First-principles data

ωB97M-V//r2SCAN+rVV10 predicts that the reaction SiH4(g) + Cl* → SiH3* + HCl(g) (exchange with a surface group; the two bonds swap partners) at a surface Ge atom next to Si on Cl-terminated Si(001)-(2×1) (A = 2.36 nm² per surface cell) (remark: not checked against measurements; a higher saddle may lie on the way; other bonds change too; the saddle covers only a later part of the step) has an activation barrier (from the adsorbed state) of 1.71 eV, a transition-state energy (relative to the separated reactants) of 1.55 eV and a reverse barrier (from the adsorbed products) of 1.31 eV. r2SCAN+rVV10 predicts that the band of the Si-H stretch of SiH bonded to three Si (one mode per cell) at the reacting site before the step Cl* + H* → HCl(g) (at the two atoms of one dimer (Si-Cl and Si-H)) on otherwise clean Si(001)-2×1 (2.4 nm² cell) (remark: not checked against measurements; this method's intensities are noisy on Si and Ge, and weak ones by twofold or more) has an infrared intensity (per cell, field normal to the surface) of 14 km/mol. PBEsol + Boltzmann transport with a constant mean free path predicts that Li2Pd in #191 (r2SCAN-relaxed structure) (remark: the same calculation in r2SCAN missed its lab check; the lattice has imaginary phonons at 295 K in one or more functionals; so anisotropic that a polycrystal's value can lie far from the mean) has an ordinary weak-field Hall coefficient at 295 K (negative if electron-like) (field along a) of -1.69 ×10⁻¹⁰ m³/C, an ordinary weak-field Hall coefficient at 295 K (negative if electron-like) (field along c) of -3.39 ×10⁻¹⁰ m³/C and an ordinary weak-field Hall coefficient at 295 K (negative if electron-like) (averaged over directions) of -2.26 ×10⁻¹⁰ m³/C. r²SCAN gives wurtzite AlN with Ge on 12.5% of the cation sites and compensating vacancies on 4.17% of the cation sites (stress-free, one quasi-random Al40Ge6N48 cell, uniform polarization reversal through the layered hexagonal structure) (remark: the same calculation in r2SCAN+rVV10 missed its lab check; real films switch at far lower fields) an intrinsic coercive field from the path's steepest slope (forward) of 31.7 MV/cm and an intrinsic coercive field from the path's steepest slope (backward) of 30.0 MV/cm. optB88-vdW//rev-vdW-DF2 predicts that the step AlBr(ad) + H(ad) → HBr(ad) + Al(ad) on the W (110) facet (remark: this method puts whole depositions too far uphill) has a reaction energy (each species adsorbed separately) of 2.17 eV. harmonic transition-state theory on r2SCAN+rVV10//rev-vdW-DF2 gives hydrogenation of the surface acac ligand to Hacac* by NH3*, leaving NH2*, on Ru(10-15) (Hacac: acetylacetone (enol), acac: acetylacetonate) (remark: the same calculation in rev-vdW-DF2 missed its lab check on barriers) a log10 of the forward rate constant in s⁻¹ (200 °C, per site at unit coverages) of 2.9, a log10 of the forward rate constant in s⁻¹ (300 °C, per site at unit coverages) of 4.6, a log10 of the forward rate constant in s⁻¹ (400 °C, per site at unit coverages) of 5.7 and a log10 of the backward rate constant in s⁻¹ (300 °C, per site at unit coverages) of 5.7. optB88-vdW//r2SCAN+rVV10 predicts that bis(cyclopentadienyl)dihydridomolybdenum adsorbed on a full inhibitor layer of acetylacetone (enol) (bound by Hacac + OH* → C5H7O2* + H2O; 3.6 per nm²) on amorphous Al2O3 surface with an OH density of 7.2 nm⁻² (A = 1.11 nm² per cell) (remark: not checked against measurements; one patch of a glass that a learned potential made; the slab has a lower form) has a molecular adsorption energy (negative if bound) of -0.80 eV. PBEsol on HSE06 geometries gives Fe at an interstitial site in m-HfO2 (charge 0, spin 1, about C1 symmetry, nucleus: Hf with 7 O at 2.10 to 2.24 Å and 1 Fe at 2.73 Å, 2.73 Å from the atom with the most spin) a net spin on the atom (in its Voronoi cell) of -0.046 electrons. transition-state theory on ωB97M-V//r2SCAN+rVV10 predicts that the reaction HfCl4 → HfCl3* + Cl* (opening one of the surface's Si-N bonds) on a-Si3N4 with 4.3 F/nm² and 4.3 NH/nm² (1.16 nm² surface unit cell, gas-phase pressure of 10 Pa) (remark: r2SCAN+rVV10 missed its lab check on sticking probabilities; its edge-sharing tetrahedra may be unusually reactive; one patch of a glass that a learned potential made; the saddle covers only part of the step; the slab has a lower form; with estimated vibrations) has a log10 of the rate constant of the reaction from the adsorbed state in s⁻¹ (250 °C) of -0.4. r2SCAN+rVV10 predicts that initially bare wurtzite ZnO(10-10), after adsorbing 8.9 HBr per nm² (1.34 nm² cell) (remark: a rebuilt layer, which a real surface needn't reach; from a provisional projection) has a mean ICOHP of the intact back bonds to Zn before the modification (surface O bonded to 1 H of the added atoms) of -2.32 eV and a mean ICOHP of the intact back bonds to Zn after the modification (surface O bonded to 1 H of the added atoms) of -1.88 eV. PBE0-D3(BJ) on r2SCAN+rVV10 geometries gives the reaction Si-C + H2 → Si-H + H-C of one molecule with one Si-C bond in SiCO glass without hydrogen (carbon content 9 at.%, represented by Si42C10O64) (lowest identified by screening such bonds) (remark: the same calculation in r2SCAN+rVV10 missed its lab check on reaction energies; the glass is a bond-switching model) a reaction energy (from the free gas and the empty glass, negative if favourable) of -1.39 eV. r²SCAN gives an O atom (bonded to 3 In and 1 Zn; 3.03 Å from the defect) (the lower in shift of 2 such) at interstitial H (charge -1; as H on metal; nearest metals Zn at 1.7 Å, In at 1.8 Å, Zn at 3.0 Å, In at 3.2 Å and In at 3.3 Å) in a-In-Zn-O (cation ratio In:Zn = 2:1) (remark: not checked against measurements; a learned potential made the glass; usually not the lowest form at this charge; without the cell's charged background, about 0.2 eV higher per unit of positive charge; with the core hole its sign may differ) an initial-state O 1s binding-energy shift (relative to its element's mean in the defect-free film) of -0.34 eV and an initial-state O 1s binding-energy shift (relative to the same atom without the defect) of -0.13 eV. RPBE predicts that Ag ad-cluster of 6 atoms on Mo(110) (unreacted with the surface) (remark: the same calculation in r2SCAN+rVV10 missed its lab check) has an energy of the heaped or upright form less the flat-lying form of 0.75 eV. ωB97M-V/SMD//B3LYP-D4 predicts that the second transition state in the aqueous cleavage of the Si-Si bond of Si(SiH3)2(OH)-SiH3 (a cluster model of silicon) by HF with acetic acid (3 further explicit waters, etchant at 1 mol/L, its parts already together, associative path; at this point: Si-Si breaks and H transfer) has a Si-Si Wiberg bond order (bond to the leaving group) of 0.08, an intrinsic atomic orbital charge on the central Si of 1.08 e and an intrinsic atomic orbital charge on the leaving Si of -0.21 e. r²SCAN gives an O atom (bonded to 3 Ga; 3.49 Å from the defect) at interstitial H (charge +1; as a hydroxyl; nearest metals Ga at 2.5 Å, In at 2.8 Å, In at 2.9 Å, In at 3.0 Å and In at 3.0 Å) in low-density a-InGaZnO4 (ρ = 4.75 g/cm³) (remark: not checked against measurements; a learned potential made the glass; includes a lasting rearrangement of the glass; without the cell's charged background, about 0.2 eV higher per unit of positive charge; with the core hole its sign may differ) an initial-state O 1s binding-energy shift (relative to its element's mean in the defect-free film) of 0.39 eV and an initial-state O 1s binding-energy shift (relative to the same atom without the defect) of 0.69 eV. HSE06 ΔSCF on r2SCAN+rVV10 geometries predicts that an O atom (in C4H10AlO4; bonded to 2 O) of the adsorbed product of the step O-AlMe(OiPr)* + O3 → O-Al(OiPr)(OOOMe)* (earlier: AlMe2(OiPr) monomer binds at O-H and loses Me as CH4) on α-cristobalite SiO2(101) with 4.9 single silanols per nm² (coverage 0.61 per nm²) (remark: not checked against measurements; the product may have lower forms; less sure, as electrons probably drifted into a level that the hole pulls down) has a core-level O 1s binding-energy shift (relative to O bonded to 2 O in gaseous O3) of -6.65 eV. r2SCAN-D4//ωB97X-D3(BJ) predicts that the gas-phase dissociative electron attachment e⁻ + Ti(OMe)3 → Ti(OMe)2 + OCH3⁻ (remark: not checked against measurements) has a thermochemical threshold energy at 0 K of 3.17 eV. r²SCAN gives Ca-substituted polar orthorhombic Hf0.5Zr0.5O2 with Ca on 3.12% of cation sites and 1.56% of the O sites vacant to compensate it ((001) film, -2% biaxial strain, one Zr16Hf15CaO63 SQS, lowest-barrier unconstrained switching path found, 32 f.u.) (remark: not checked against measurements; the path passes a structure below both polar states) a switching barrier of 29.4 meV per formula unit. DD-PBE0 on HSE06 geometries predicts that Na incorporated on the In sublattice in bixbyite In2O3 in #206 (charge -1, spin 1/2, on the In site with 6 O at a mean 2.18 Å, about C1 symmetry, nucleus: In with 6 O at 2.13 to 2.25 Å, 2.22 Å from the atom with the most spin) (remark: this charge is never the stable one) has a quadrupole coupling eQVzz/h of ¹¹⁵In of 189 MHz and a net spin on the atom (in its Voronoi cell) of -0.007 electrons. RPBE//r2SCAN+rVV10 gives the reaction O-H* + O-Hf(NEtMe)3* → (O)2Hf(NEtMe)2* + HNEtMe (later ligand exchange; following O-H* + Hf(NEtMe)4 → O-Hf(NEtMe)3* + HNEtMe; the grafted Hf is bonded to two O of the surface) on hydroxylated monoclinic ZrO2(-111) with 4.5×10¹⁴ cm⁻² bridging OH groups (A = 1.33 nm² per surface cell) (remark: not checked against measurements; other bonds change too) a reaction energy (to the separated products) of -0.12 eV and a desorption energy of the gaseous product of -0.34 eV. HSE06 predicts that Al at an interstitial site in ferroelectric LiNbO3 in #161 (remark: a lower state may be missing; a further charge may be stable; this method missed its lab check) has a lowest stable charge of 0.00 e. PBEsol on rescaled r2SCAN geometries predicts that a freestanding 0.67 nm (110) film of Rh in #225 (5 atomic layers thick, top surface covered by an ordered fluorine overlayer at 9.8 atoms nm⁻²) (remark: this method missed its lab check on elements' work functions) has a work function (mean of the top and bottom faces) of 5.83 eV. ωB97X-D3(BJ) gives gaseous VO(OMe)3⁻ (doublet, anion of: trimethoxooxovanadium) a lowest Hirshfeld spin population on one methoxo ligand of 0.01 and a highest Hirshfeld spin population on one methoxo ligand of 0.04. optB88-vdW//rev-vdW-DF2 predicts that the decomposition of adsorbed SiI3N(C(CH3)(NCH3))(CH3) to adsorbed N,N'-dimethylacetamidinate and adsorbed SiI3 over Si-terminated NiSi2(111) (Me-amd: N,N'-dimethylacetamidinate) (remark: the same calculation in rev-vdW-DF2 missed its lab check; a lower, chelated state may have been missed; only an estimate, as no saddle converged; the top lies below the separated reactants or products) has an activation barrier from the adsorbed reactant of -0.04 eV. r2SCAN-D4//ωB97X-D3(BJ) gives gaseous SnH3(NEt2) (name: (diethylamido)trihydridotin) (remark: not checked against measurements) a vertical ionization energy of 7.61 eV and an adiabatic ionization energy of 7.06 eV. ωB97X-D3(BJ) gives an intermediate of the gas-phase ligand exchange Al(N(CH3)2)3 + AlH3 → AlH(N(CH3)2)2 + AlH2(N(CH3)2) (singlet, both breaking and forming bonds present) a Al-N distance (bond that the reaction breaks) of 1.96 Å, a Al-N Mayer bond order (bond that the reaction breaks) of 0.65, a Al-H distance (bond that the reaction breaks) of 1.73 Å, a Al-H Mayer bond order (bond that the reaction breaks) of 0.50, a Al-H distance (bond that the reaction forms) of 1.75 Å and a Al-H Mayer bond order (bond that the reaction forms) of 0.46. HSE06 predicts that Hg incorporated on the Si sublattice in 4H-SiC in #186 (global-minimum configuration found for each charge state) (remark: not checked against measurements) has a change in formation energy at a hydrostatic volume change of -1.5% (charge -2, Fermi level at the valence band top) of 266 meV, a change in formation energy at a hydrostatic volume change of +1.5% (charge -2, Fermi level at the valence band top) of -262 meV, a change in formation energy at -2% biaxial strain in the (001) plane (charge -2, Fermi level at the valence band top) of 463 meV, a change in formation energy at +2% biaxial strain in the (001) plane (charge -2, Fermi level at the valence band top) of -807 meV, a change in formation energy at -1% strain under uniaxial stress along [100] in the most favourable orientation (charge -2, Fermi level at the valence band top) of -15 meV and a change in formation energy at +1% strain under uniaxial stress along [100] in the most favourable orientation (charge -2, Fermi level at the valence band top) of -199 meV. optB88-vdW//r2SCAN+rVV10 gives the reaction aniline → NHPh* + H* (by N-H scission) on clean (0001) surface of cobalt (A = 0.84 nm² per cell) (remark: r2SCAN+rVV10 missed its lab check on barriers) an activation barrier (from the adsorbed state) of 0.85 eV and a transition-state energy (relative to the separated reactants) of -0.77 eV. B3LYP-D4/C-PCM predicts that the first intermediate in the aqueous cleavage of the Si-Si bond of SiH(OSiH3)(SiH3)-SiH3 (a cluster model of silicon's native oxide) by F⁻ (3 further explicit waters, etchant at 1 mol/L, associative path; at this point: adduct) has a Si-Si distance (bond to the leaving group) of 2.343 Å, a Si-F distance (new bond) of 2.357 Å and an angle between the new bond and the bond to the leaving group of 76 degrees. r2SCAN+rVV10 gives a SrIrO3/t-PbZr0.5Ti0.5O3 (P4mm)/SrIrO3 (001) junction with SrO-terminated electrodes at zero bias (short circuit) (17 cation planes thick, ending in (Zr,Ti)O2, ordered alloy, cubic perovskite SrIrO3 strained to fit the film, abrupt single-domain model, at the interface that the polarization points toward) (remark: not checked against measurements) an areal density of contacts from the film's Ti to the electrode's Sr of 12.6 per nm², a shortest length of contacts from the film's Ti to the electrode's Sr of 3.55 Å, a mean length of contacts from the film's Ti to the electrode's Sr of 3.55 Å, an areal density of contacts from the film's Zr to the electrode's Sr of 12.6 per nm², a shortest length of contacts from the film's Zr to the electrode's Sr of 3.61 Å and a mean length of contacts from the film's Zr to the electrode's Sr of 3.61 Å. rev-vdW-DF2 predicts that CH2NH(a) → CH2(a) + NH(a) at the Si-terminated Mo3Si(110) surface has a C-N distance in the transition state (breaking bond) of 2.30 Å, a magnitude of the transition state's imaginary frequency (rigid slab) of 407 cm-1, a net Bader charge on the adsorbate in the transition state of -1.39 e and a zero-point correction to the forward barrier of -0.14 eV. ωB97M-V//ωB97X-D3(BJ) predicts that the gas-phase dissociative ionization e⁻ + PMe2(iPr) → PMe2⁺ + iPr + 2 e⁻ (remark: not checked against measurements) has a thermochemical threshold energy at 0 K of 10.69 eV.